Computed values

When Sn (phase not stated) is measured, the density is 7.3 g/cm³ (293 K, higher of two allotrope values). According to DFT (PBE), Sn [P43212] has a ρ of 6.215 g/cm³, a mean NN distance of 2.915 Å, an a of 6.885 Å, a c-axis lattice parameter of 8.029 Å and a min. NN distance for Sn of 2.915 Å. As measured, unstrained ZnSe (wurtzite, P63mc) has a band gap of 2.8 eV (300 K, direct). According to WC, wurtzite ZnSe [P63mc] (+3% biaxial strain in the (0001) plane, other dimensions held) has a calculated band gap of 0.82 eV. At the PET-OMat-S (machine-learned potential) level, RuCoGa2 [P4/mmm] shows a single-crystal elastic constant C44 of 86.30 GPa, a Poisson's ratio from the Hill-averaged bulk and shear moduli of 0.310, a speed of sound (longitudinal, polycrystalline) of 5.420 km s⁻¹, an isotropic aggregate VS of 2.842 km s⁻¹ and a Debye temperature derived from elastic moduli of 402.5 K. According to PET-OMat-S (machine-learned potential), GeScSbSe4 [I-4m2] has an enthalpy of formation of -0.66 eV atom⁻¹. According to DFT (PBEsol), Ni2HfSi2 [I4/mmm] ((001)-plane biaxial strain: -1%) has an a of 3.674 Å, a c-axis lattice parameter of 9.708 Å, a ρ of 8.924 g/cm³, a mean NN distance of 2.360 Å, a shortest Ni nearest-neighbour distance of 2.240 Å and a d_max from Ni to its first coordination shell of 2.240 Å. At the PET-MAD-S 1.6+D3(BJ) (machine-learned potential) level, ordered AlTe0.25Se0.5S0.25 [P3m1] shows a bulk elastic modulus of 31 GPa. According to DFT (PBE), NbHfP2 [P-6m2] (+1.5% [1-100] uniaxial strain, lateral dimensions fixed) has a N(E) within ~0.2 eV of EF of 0.427 states/eV per atom. According to DFT (PBE), MoNbN2 [P-3m1] ([0001] axis strained uniaxially by -1%) has a N(E) within ~0.2 eV of EF of 0.400 states/eV per atom, an elastic strain energy of 2.375 meV atom⁻¹ and an axial stress under uniaxial loading (tensile positive) of -6.955 GPa. According to DFT (PBEsol), NbZrF6 [Fm-3m] ((001)-plane biaxial strain: -3%) has a N(E) within ~0.2 eV of EF of 0.869 states/eV per atom, an elastic strain energy of 32.17 meV atom⁻¹ and an average in-plane stress (σxx + σyy)/2 (tensile > 0) of -10.27 GPa. According to DFT (PBEsol), an isolated sheet of InBi2SbS6 has an enthalpy of formation of -0.38 eV atom⁻¹. At the Stillinger-Weber (force field) level, 10H-ZnS (+2.4% [0001] uniaxial strain, lateral dimensions fixed) shows an elastic strain energy of 3.566 meV atom⁻¹ and an axial stress under uniaxial loading (tensile positive) of 2.372 GPa. According to DFT (PBE), Cu3Ni6LaMg2 [P63/mmc] has an atomic volume of 14.1 Å³ per atom.